Computed values

NaPb2Br5 (space group C2/c)
functional: r2SCAN+rVV10
static εr: 38.5